Pt6Zn8Al (space group R-3), (10-11) surface, 11.7 Å film
functional: HSE06 hybrid DFT
work function: 4.48 eV

LaYRu2Si2 (space group P4mm), Gd substituting for Y, 1 in 4
functional: HSE06 hybrid DFT
density of states within about 0.4 eV of the Fermi level: 0.497 states/eV per atom
spin polarisation near the Fermi level: -0.76 %
net spin moment of the cell: 7.531 μB
largest spin moment on one atom: 7.151 μB

Ga3AlN2P2 (space group R3m), (11-20) surface, 7.0 Å film
functional: GGA-PBEsol
ionization energy: 5.34 eV

Ga<sub>5</sub>AlP<sub>4</sub>As<sub>2</sub> (space group Cm, No. 8)
functional: GGA-PBEsol
formation energy: -0.39 eV per atom

Fe4CoGa (space group P4/mmm)
functional: GGA-PBEsol
formation energy: -0.05 eV per atom

Ga<sub>4</sub>Al<sub>2</sub>PBi<sub>5</sub> (space group R3, No. 146)
functional: EV93
density of states within about 0.4 eV of the Fermi level: 0.065 states/eV per atom

IrPt(100) (space group P4/nmm, No. 129), 5.5 Å thin film
functional: vdW-DF3-opt2
work function: 5.81 eV

GaSn<sub>2</sub>Sb(110) (space group I-42d, No. 122), 4.5 Å thin film
functional: MS-B86bl
density of states within about 0.2 eV of the Fermi level: 0.369 states/eV per atom

HfN, thin film exposing the (11-20) face, roughly 8 Å in thickness, outermost Hf sites occupied by Ti
functional: HSE06 hybrid DFT
calculated band gap: 0.00 eV

CaGa4O7 (space group C2/c)
functional: optB88-vdW
remark: doubtful: it includes the strain energy of another functional's geometry
formation energy: -2.31 eV per atom

Co<sub>5</sub>Cu<sub>2</sub>(100) (space group Immm, No. 71), 3.7 Å thin film
functional: AM05
remark: doubtful: it includes the strain energy of another functional's geometry
surface energy: 2.89 J/m²

YCuSTe(010) (space group P2<sub>1</sub>/c, No. 14), 11.0 Å thin film
functional: r²SCAN+SOC
remark: doubtful: it includes the strain energy of another functional's geometry
surface energy: 0.82 J/m²

CaLaAgSi<sub>3</sub> (space group Fmmm, No. 69), point defect Al<sub>Si</sub> (site 1 of 2), sublattice concentration 1/12
functional: DFT-LDA
density of states within about 0.4 eV of the Fermi level: 0.343 states/eV per atom

Pd4GeSe8 (space group I-4m2)
functional: r²SCAN-L
density of states within about 0.4 eV of the Fermi level: 0.550 states/eV per atom

CsKIn<sub>2</sub>F<sub>6</sub> (space group R3, No. 146)
functional: vdW-DF
formation energy: -2.78 eV per atom

Nb<sub>4</sub>WSe<sub>10</sub> (space group Cm, No. 8), point defect Va<sub>Se</sub><sup>×</sup> (site 3 of 10), vs. pure elements, 45 atoms/cell
functional: PET-OMAD-S (machine-learned potential)
remark: doubtful: it includes the strain energy of another functional's geometry
formation energy: 3.58 eV

double perovskite Ba<sub>2</sub>CdReO<sub>6</sub>, point defect K<sub>Ba</sub>, sublattice concentration 1/8
functional: HSE03
density of states within about 0.4 eV of the Fermi level: 0.118 states/eV per atom
spin polarisation near the Fermi level: 99.02 %
net spin moment of the cell: 3 μB
largest spin moment on one atom: 0.398 μB

Ni<sub>2</sub>CuIn<sub>2</sub> (space group P-3m1, No. 164), point defect Co<sub>Cu</sub>, sublattice concentration 1/6
functional: HSE06 hybrid DFT
remark: doubtful
net spin moment of the cell: 2.512 μB

Ba<sub>5</sub>Bi<sub>2</sub>O<sub>2</sub> (space group P4/mmm, No. 123)
functional: TM
calculated widest gap near the Fermi level: 0.228 eV
calculated gap between filled and empty levels: 0.228 eV

YAg8 (space group I4/mmm)
functional: r²SCAN+SOC
calculated band gap: 0.00 eV

Hf<sub>2</sub>TaNi (space group P4/mmm, No. 123)
functional: rev-vdW-DF2
density of states within about 0.2 eV of the Fermi level: 0.756 states/eV per atom
mean Fermi velocity: 3.146 10⁵ m/s

wurtzite CdS (space group P6<sub>3</sub>mc, No. 186), point defect Te<sub>Cd</sub>, sublattice concentration 1/24
functional: rMS-RPBEl
substitution energy: 2.91 eV

LaAg<sub>2</sub>Al<sub>2</sub> (space group I4/mmm, No. 139), point defect In<sub>Ag</sub>, dopant: In, 10%
functional: HSE06 hybrid DFT
density of states within about 0.4 eV of the Fermi level: 0.444 states/eV per atom

Y5AgIn4 (space group P4/mmm), Cd substituting for In (14-fold site), 1 in 16
functional: GGA-PBEsol
substitution energy: 0.39 eV